First-principles data

Ru(0001) with 4.0 F/nm² on the terrace, etch step *RuO2F + *F → RuO2F2(g) (the Ru is an adatom, and takes F from the terrace), 1.01 nm² cell by r²SCAN+rVV10 (remark: not checked against measurements; the path was followed in a higher electronic state) => reaction energy (to the adsorbed products, before desorption) 0.47 eV, desorption energy of the gaseous product 5.06 eV
gas-phase ion-pair formation e⁻ + BF3(NHMe2) → BF3⁻ + HNMe2⁺ + e⁻ by PBE0-D3(BJ)//ωB97X-D3(BJ) (remark: not checked against measurements) => thermochemical threshold energy at 0 K 9.66 eV
the aqueous cleavage of the Si-O bond of SiF3-OSi(OH)2F (a cluster model of SiO2) by water, 3 further explicit waters, in pure water, associative path by PBE0-D3(BJ)/SMD//B3LYP-D4 (remark: this method missed its lab check) => Gibbs energy of the fourth transition state relative to the separated reactants (Si-O breaks, 25 °C) 22.1 kJ/mol, Gibbs energy of the product complex relative to the separated reactants (25 °C) 9.1 kJ/mol
gas-phase dissociative ionization e⁻ + SiEt3Cl → SiEt2Cl + C2H5⁺ + 2 e⁻ by PBE0-D3(BJ)//ωB97X-D3(BJ) (remark: not checked against measurements) => thermochemical threshold energy at 0 K 11.77 eV
HfO₂(001) (monoclinic, hydroxylated, 7.6 bridging OH/nm²), band of the antisymmetric Hf-O stretch of O bonded to three Hf (mixed with the skeletal bend at Hf bonded to seven O; the 3rd highest in wavenumber of 3 such; one mode per cell) at the reacting site after the step O-H* + HfCl4 → O-HfCl3* + HCl, 1.1 nm² cell by rev-vdW-DF2 (remark: such values missed their lab check in r2SCAN+rVV10; the product may have lower forms; less sure, as it couples to atoms that were held) => harmonic wavenumber 495 cm-1
gas-phase EI fragmentation RhF₅ + e⁻ → [RhF₄]⁺ + F + 2e⁻ by PBE0-D3(BJ)//ωB97X-D3(BJ) (remark: not checked against measurements; a ground state's spin is unsure) => thermochemical threshold energy at 0 K 13.86 eV
nickel silicide NiSi (space group Pnma, no. 62), Sn interstitial migration, axes b < a < c by r²SCAN => Bader charge of Sn (at the transition state) 0.62 e, magnetic moment of Sn (at the transition state) 0.0 μB, relaxation volume (at the transition state) 28.7 Å³, shortest Sn-Ni distance (at the transition state) 2.38 Å, shortest Sn-Si distance (at the transition state) 2.55 Å
ruthenium silicide Ru₂Si (space group Pnma, no. 62), Ru-on-Si antisite defect (Ru_{Si}) by r²SCAN + defect scattering theory (remark: not checked against measurements) => residual resistivity in the dilute limit (averaged over directions) 43.1 μΩ cm per at.%, residual resistivity in the dilute limit (along a) 50.9 μΩ cm per at.%, residual resistivity in the dilute limit (along b) 29.3 μΩ cm per at.%, residual resistivity in the dilute limit (along c) 49.1 μΩ cm per at.%
zinc indium gallium oxide ZnInGaO₄ (space group R3m, no. 160), Al substituting for In (Al_{In}), ordered model, neutral, 1e20 defects/cm³, 300 K, relaxation-time approximation by HSE06 (partly with r²SCAN force constants) + T-matrix and Boltzmann transport (remark: the same calculation in r2SCAN missed its lab check; the real, disordered material conducts heat much less well) => phonon frequency (below which 50% of the heat is carried) 1.7 THz, phonon mean free path (below which 50% of the heat is carried) 180 nm
SiH3 adsorbed on Si-terminated C54-TiSi2(111) precovered with 7.3 Cl per nm², 1.36 nm² cell by rev-vdW-DF2 (remark: the surface itself rearranges; the layer rearranges into a lower form than its reference; an adsorbed state may be short-lived; the layer has a lower arrangement that the search missed; may include a further rebuilding of the surface) => net Bader charge on the adsorbate 0.18 e, work function change on adsorption -0.13 eV, highest harmonic wavenumber of the adsorbate 2167 cm-1
single gas-phase pair of neutral Cu and Pd atoms, lowest electronic state found, relative to the separate atoms by scalar-relativistic Hartree-Fock (remark: not checked against measurements) => interaction energy (2.2 Å apart) -0.066 eV
amorphous Al₂O₃ surface with OH at an areal density of 7.2 nm⁻², N atom (in a molecule with no bond to the surface; bonded to H and 2 C; donating an H bond to O) of intact adsorbed pyrrole, coverage 0.90 per nm² by PBEsol ΔSCF on r²SCAN+rVV10 geometries (remark: not checked against measurements; one small patch, and a learned potential made the glass; the surface is metastable, as it has a lower form; a bond of the surface opens) => core-level N 1s binding-energy shift (relative to N bonded to H and 2 C in gaseous pyrrole) -1.44 eV
hydroxylated wurtzite ZnO(0001), with 5.6 bridging OH per nm², etch step *Zn + *OH + HF(g) → *Zn-F + H2O(g) (HF turning OH into H2O), 1.08 nm² cell by RPBE//r²SCAN+rVV10 (remark: not checked against measurements; a higher saddle may lie on the way; the polar slab has an unscreened field; the product is barely a minimum; the saddle covers only a later part of the step; the saddle covers only part of the step) => reverse barrier (from the adsorbed products) -0.01 eV
one Zr atom on a free-standing pristine PtSe₂ monolayer with the octahedral 1T structure by HSE06+rVV10 on r²SCAN+rVV10 geometries (remark: the same calculation in r2SCAN+rVV10 missed its lab check) => binding energy (at its deepest site, against the free atom, positive if bound) 7.49 eV, energy relative to the free atom (at the transition state for passing through) -3.62 eV
gas-phase reaction Ag(hfac)(NMe3) → Ag(hfac) + NMe3, hfac: hexafluoroacetylacetonato by CCSD(T)//PBE0-D3(BJ) (remark: not checked against measurements) => bond dissociation enthalpy at 298 K 124.4 kJ/mol
rock-salt MgO supercell with 1 of its 16 Mg atoms replaced by Be, (001) film clamped to the lattice of VN, space group Cm by r²SCAN+rVV10 (remark: not checked against measurements) => calculated band gap 5.85 eV
H₂O_ad on N-term. ε-TaN(10-11) by RPBE//rev-vdW-DF2 (remark: the same calculation in rev-vdW-DF2 missed its lab check on binding energies) => harmonic free energy of adsorption at 10 Pa (200 °C) 0.33 eV, harmonic free energy of adsorption at 10 Pa (300 °C) 0.56 eV, harmonic free energy of adsorption at 10 Pa (400 °C) 0.78 eV
interstitial O in non-crystalline In-Zn oxide of metal ratio In:Zn = 1:1, at a site where it rests at charge 0 as a peroxide ion, with O bonded to Zn at 2.16 Å, In at 2.18 Å, In at 2.30 Å, and O bonded to Zn at 2.16 Å, In at 2.16 Å, In at 2.39 Å, Fermi level at the conduction band minimum, against ½O2 by HSE06 (relaxed in HSE06) (remark: a learned potential made the glass; not checked against measurements, and a related check on crystals missed; one site in one model) => formation energy (charge 0) 0.94 eV, formation energy (charge -2) -0.51 eV
clean TiN(100) surface, reaction HfCp2Me2 → Hf(C5H5)Me2* + C5H5* (HfCp2Me2 = bis(cyclopentadienyl)dimethylhafnium), 1.16 nm² cell by rev-vdW-DF2//r²SCAN+rVV10 (remark: r2SCAN+rVV10 missed its lab check on barriers) => activation barrier (from the adsorbed state) 1.30 eV, transition-state energy (relative to the separated reactants) 0.50 eV
gas-phase dissociative electron attachment e⁻ + Hf(NMe2)2(OiPr) → Hf(NMe2)(OiPr)⁻ + NMe2 by PBE0-D3(BJ)//ωB97X-D3(BJ) (remark: not checked against measurements) => thermochemical threshold energy at 0 K 3.57 eV
AlN(10-10), with one F on each top Al and one H on each top N, after adsorbing 8.6 HF per nm², 0.93 nm² cell by r²SCAN+rVV10 (remark: a rebuilt layer, which a real surface needn't reach; from a provisional projection) => mean F-Al ICOHP (added F bonded to 1 Al) -7.07 eV, mean F-Al bond order ICOBI (added F bonded to 1 Al) 0.57
gas-phase dissociative ionization e⁻ + MgMeCl → MgMe⁺ + Cl + 2 e⁻ by r²SCAN-D4//ωB97X-D3(BJ) (remark: not checked against measurements) => thermochemical threshold energy at 0 K 11.57 eV
AlCl₃ on a fluorinated bixbyite Y₂O₃(111) slab with 3.1 F in bridging sites per nm², coverage 0.52 per nm², intact by r²SCAN+rVV10 => net Bader charge on the adsorbate -0.01 e, vacuum level shift on adsorption 0.60 eV
the aqueous cleavage of the Si-Cl bond of SiH3-Cl by F⁻, 3 further explicit waters, etchant at 1 mol/L, associative path by ωB97M-V/C-PCM//B3LYP-D4 (remark: this method missed its lab check) => Gibbs energy of the reactant complex relative to the separated reactants (25 °C) 32.3 kJ/mol, Gibbs energy of the intermediate relative to the separated reactants (adduct, 25 °C) -42.0 kJ/mol, Gibbs energy of the product complex relative to the separated reactants (25 °C) -57.0 kJ/mol